Computed values

Q: What does ωB97X-D3(BJ) give for gaseous BFI2 (name: fluorodiiodoborane)?
A: The Hirshfeld partial charge on boron is 0.15 e, the Hirshfeld partial charge on fluorine is -0.12 e and the Hirshfeld partial charge on each iodine atom is -0.01 e.

Task: estimate the ωB97X-D3(BJ) result for gaseous B(CO)⁺ (singlet, cation of: carbonylboron).
Answer: Hirshfeld partial charge on boron 0.65 e and Hirshfeld charge of the carbonyl ligand 0.35 e